Calculated properties

| crystal | case | theory | remark | result |
|---|---|---|---|---|
| H-covered Si(001)-2×1 | reaction GeCl4(g) + H* → GeCl3* + HCl(g) (exchange with a surface group; the two bonds swap partners) at a surface Si atom, 2.36 nm² cell | transition-state theory on HSE06-D3(BJ)//r2SCAN+rVV10 | not checked against measurements | log10 of the reaction rate per free site in s⁻¹ from the gas at 1 Torr and 400 °C -6.2; log10 of the reaction rate per free site in s⁻¹ from the gas at 1 Torr and 600 °C -4.1; log10 of the reaction rate per free site in s⁻¹ from the gas at 1 Torr and 800 °C -2.7; log10 of the reaction rate per free site in s⁻¹ from the gas at 1 Torr and 1000 °C -1.7; lg(k/s⁻¹), adsorbed state → TS, at 400 °C 1.6; lg(k/s⁻¹), adsorbed state → TS, at 600 °C 4.3 |
| clean Si(001)-(2×1) surface with one Sn substituted just below the reaction site | reaction PH3(g) → PH2* + H* (dissociative adsorption) at the two atoms of one dimer (bare Si and bare Si), 2.36 nm² supercell | transition-state theory on r2SCAN+rVV10 | this method missed its lab check on barriers | log10 of the reaction rate per free site in s⁻¹ from the gas at 1 Torr and 800 °C 4.7; log10 of the reaction rate per free site in s⁻¹ from the gas at 1 Torr and 1000 °C 4.4 |
| amorphous-phase SiO2, θ(F) = 4.1 nm⁻² | ligand transfer F* + BCl3 → Cl* + BFCl2, which hands Cl to a top Si atom (originally bonded to 3 O and 1 F), 1.45 nm² supercell | transition-state theory on RPBE//r2SCAN+rVV10 | r2SCAN+rVV10 missed its lab check on barriers; one patch of a glass that a learned potential made | log10 of the reaction rate per free site (s⁻¹) from the gas at 1 Torr and 150 °C -20.2; log10 of the reaction rate per free site (s⁻¹) from the gas at 1 Torr and 250 °C -16.2; log10 of the reaction rate per free site (s⁻¹) from the gas at 1 Torr and 350 °C -13.4 |
| β-Si3N4(0001) with 6.0 NH2 and 6.0 NH per nm² | etch step (*N)SiF3 + MeOH(g) → *NH + SiF3(OCH3)(g) (MeOH breaking the last Si-N back bond; once the site has reacted with 2 HF; the site also has a dative bond), 1.50 nm² cell | transition-state theory on rev-vdW-DF2//r2SCAN+rVV10 | r2SCAN+rVV10 missed its lab check on barriers; the reference surface relaxed to a lower form | log10 of the reaction rate per free site in s⁻¹ from the gas phase at 1 Torr and 25 °C -5.4; log10 of the reaction rate per free site in s⁻¹ from the gas phase at 1 Torr and 250 °C -2.8; log10 of the reaction rate per free site in s⁻¹ from the gas phase at 1 Torr and 600 °C -1.2; log₁₀[k(25 °C)/s⁻¹] for reaction from the adsorbed complex -3.1; log₁₀[k(250 °C)/s⁻¹] for reaction from the adsorbed complex 2.8; log₁₀[k(600 °C)/s⁻¹] for reaction from the adsorbed complex 6.0 |
| hydroxylated bixbyite In2O3(111) surface with a bridging OH density of 3.4 nm⁻² | reaction O-H* + Si2Cl6 → O-Si(SiCl3)Cl2* + HCl (first ligand exchange; SiCl3 = trichlorosilyl), 1.78 nm² supercell | transition-state theory on rev-vdW-DF2//r2SCAN+rVV10 | r2SCAN+rVV10 missed its lab check on barriers; other bonds change too | log10 of the reaction rate per free site in s⁻¹ from the gas at 1 Torr and 400 °C 4.3; lg(k/s⁻¹), adsorbed state → TS, at 100 °C 6.4; lg(k/s⁻¹), adsorbed state → TS, at 200 °C 7.6; lg(k/s⁻¹), adsorbed state → TS, at 300 °C 8.3; lg(k/s⁻¹), adsorbed state → TS, at 400 °C 8.8 |
| adsorbate-free Ge(001)-(2×1) | reaction AsH3(g) → AsH2* + H* (dissociative adsorption) at neighbouring atoms of two dimers in one row (bare Ge and bare Ge), 2.56 nm² supercell | transition-state theory on r2SCAN+rVV10 | this method missed its lab check on barriers | log10 of the reaction rate per free site in s⁻¹ from the gas at 1 Torr and 500 °C 4.6; lg(k/s⁻¹), adsorbed state → TS, at 300 °C 9.3; lg(k/s⁻¹), adsorbed state → TS, at 400 °C 9.8; lg(k/s⁻¹), adsorbed state → TS, at 500 °C 10.1 |
| otherwise H-covered Si(001)-2×1 | reaction PH3(g) → PH2* + H* (dissociative adsorption) at the two atoms of one dimer (bare Ge and bare Ge), 2.36 nm² cell | transition-state theory on ωB97M-V//r2SCAN+rVV10 | r2SCAN+rVV10 missed its lab check on barriers | log10 of the reaction rate per free site in s⁻¹ from the gas at 1 Torr and 400 °C 1.5; log10 of the reaction rate per free site in s⁻¹ from the gas at 1 Torr and 600 °C 1.7; log10 of the reaction rate per free site in s⁻¹ from the gas at 1 Torr and 800 °C 1.9; log10 of the reaction rate per free site in s⁻¹ from the gas at 1 Torr and 1000 °C 2.1; lg(k/s⁻¹), adsorbed state → TS, at 400 °C 5.0; lg(k/s⁻¹), adsorbed state → TS, at 600 °C 6.6 |
| bare Ru(0001) | etch step CH3Cl(g) → CH3 (on 3 Ru) + Cl (on 3 Ru) (CH3Cl breaking its C-Cl bond), 1.01 nm² cell | transition-state theory on rev-vdW-DF2//r2SCAN+rVV10 | not checked against measurements | log10 of the reaction rate per free site (s⁻¹) from the gas at 1 Torr and 25 °C 2.8; log10 of the reaction rate per free site (s⁻¹) from the gas at 1 Torr and 250 °C 2.4; log10 of the reaction rate per free site (s⁻¹) from the gas at 1 Torr and 600 °C 2.4; log10 of the rate coefficient in s⁻¹ for crossing the activation barrier from the adsorbed state, 25 °C 3.2; log10 of the rate coefficient in s⁻¹ for crossing the activation barrier from the adsorbed state, 250 °C 7.0; log10 of the rate coefficient in s⁻¹ for crossing the activation barrier from the adsorbed state, 600 °C 9.0 |
| bare anatase TiO2(101) surface | etch step CH3Cl(g) → CH3 (on 1 O) + Cl (on 1 Ti) (CH3Cl breaking its C-Cl bond), 1.16 nm² supercell | transition-state theory on r2SCAN+rVV10 | not checked against measurements | log10 of the reaction rate per free site (s⁻¹) from the gas at 1 Torr and 25 °C -14.8; log10 of the reaction rate per free site (s⁻¹) from the gas at 1 Torr and 250 °C -7.8; log10 of the reaction rate per free site (s⁻¹) from the gas at 1 Torr and 600 °C -3.8; log10 of the rate coefficient in s⁻¹ for crossing the activation barrier from the adsorbed state, 25 °C -13.8; log10 of the rate coefficient in s⁻¹ for crossing the activation barrier from the adsorbed state, 250 °C -2.8; log10 of the rate coefficient in s⁻¹ for crossing the activation barrier from the adsorbed state, 600 °C 3.1 |
| clean InP(110) surface | reaction H2O(g) → OH* + H* (dissociative adsorption; OH goes to the In atom and H to the P atom) at two top atoms that surface each other across a trough (bare In and bare P), cell area 1.47 nm² | transition-state theory on RPBE//r2SCAN+rVV10 | r2SCAN+rVV10 missed its lab check on barriers | log10 of the reaction rate per free site (s⁻¹) from the gas phase at 1 Torr and 400 °C 0.3; log10 of the reaction rate per free site (s⁻¹) from the gas phase at 1 Torr and 550 °C 0.8; log10 of the reaction rate per free site (s⁻¹) from the gas phase at 1 Torr and 700 °C 1.1; log10(kf/s⁻¹) at 400 °C starting from the adsorbed pre-reaction complex 7.6; log10(kf/s⁻¹) at 550 °C starting from the adsorbed pre-reaction complex 8.6; log10(kf/s⁻¹) at 700 °C starting from the adsorbed pre-reaction complex 9.3 |
| otherwise H-covered 4H-SiC(0001) with bilayer steps | reaction C2H4(g) → C2H4* (addition to dangling bonds; one C atom bonds to the bare site) at a bare C atom at a step's edge, a neighbouring C bears H, 2.62 nm² cell | transition-state theory on HSE06-D3(BJ)//r2SCAN+rVV10 | r2SCAN+rVV10 missed its lab check on barriers | log10 of the reaction rate per free site in s⁻¹ from the gas at 1 Torr and 1100 °C 2.0; log10 of the reaction rate per free site in s⁻¹ from the gas at 1 Torr and 1350 °C 2.2; log10 of the reaction rate per free site in s⁻¹ from the gas at 1 Torr and 1600 °C 2.3 |
| LaF3(0001) surface | ligand transfer F* + SiHCl(CH3)2 → Cl* + SiHF(CH3)2, which hands Cl to a top La atom (originally bonded to 9 F), 1.33 nm² supercell | transition-state theory on ωB97M-V//r2SCAN+rVV10 | r2SCAN+rVV10 missed its lab check on barriers | log10 of the reaction rate per free site (s⁻¹) from the gas at 1 Torr and 150 °C -0.1; log10 of the reaction rate per free site (s⁻¹) from the gas at 1 Torr and 250 °C -0.1; log10 of the reaction rate per free site (s⁻¹) from the gas at 1 Torr and 350 °C -0.1; log10 of the rate coefficient in s⁻¹ for crossing the activation barrier from the adsorbed state, 150 °C 5.1; log10 of the rate coefficient in s⁻¹ for crossing the activation barrier from the adsorbed state, 250 °C 6.4; log10 of the rate coefficient in s⁻¹ for crossing the activation barrier from the adsorbed state, 350 °C 7.2 |
| β-Ga2O3(010) slab with a fluorinated surface holding 11.6 F per nm² | ligand transfer F* + GeCl4 → Cl* + GeFCl3, which hands Cl to a top Ga atom (originally bonded to 3 F and 2 O), 1.37 nm² supercell | transition-state theory on rev-vdW-DF2//r2SCAN+rVV10 | r2SCAN+rVV10 missed its lab check on barriers; the products lie above the transition state; the surface is metastable, as it has a lower form | log10 of the reaction rate per free site (s⁻¹) from the gas at 1 Torr and 150 °C 1.0; log10 of the reaction rate per free site (s⁻¹) from the gas at 1 Torr and 250 °C 0.9; log10 of the reaction rate per free site (s⁻¹) from the gas at 1 Torr and 350 °C 0.8; log10 of the rate coefficient in s⁻¹ for crossing the activation barrier from the adsorbed state, 150 °C 6.9; log10 of the rate coefficient in s⁻¹ for crossing the activation barrier from the adsorbed state, 250 °C 7.9; log10 of the rate coefficient in s⁻¹ for crossing the activation barrier from the adsorbed state, 350 °C 8.7 |